{"formula": "nitrogen adatom on the clean TaC (100) surface", "case": "coverage 0.78 per nm²", "xc": "r2SCAN+rVV10", "shortest adsorbate–surface N–Ta distance [angstrom]": 2.15, "shortest adsorbate–surface N–C distance [angstrom]": 1.32}